Simulation summary

DFT (r2SCAN) predicts that Na5InS4 (I222) has a total magnetic moment per atom of 0.00 μB/atom. DFT (PBE) predicts that LuMnC (No. 131) has a maximum atomic magnetic moment μ_max of 2.04 μ_B, a μ0M of 0.00 T, an absolute DOS spin polarization at EF of 0.0 % and a min(E_non-FM) − EFM of -110 meV per magnetic atom. DFT (PBE) gives Ni3GeTe2 (No. 194) a total magnetic moment per atom of 0.00 μB/atom. DFT (r2SCAN) predicts that Sc4Zr3S12 (No. 10) has a formation energy from the elements of -1.99 eV atom⁻¹. hybrid DFT (HSE06) gives Cs2CdO2 (No. 139) a computed band gap Eg of 3.05 eV. r2SCAN+rVV10 gives Na6SbSI (No. 216) a D_calc of 2.66 g cm⁻³, a cohesive energy of 2.35 eV atom⁻¹ and a D(EF) of 0.01 per eV per atom. DFT (r2SCAN) gives YZrN2 (No. 166) a total magnetic moment per atom of 0.00 μB/atom. hybrid DFT (HSE06) predicts that RbAuSe2 (No. 127) has a computed band gap Eg of 1.77 eV.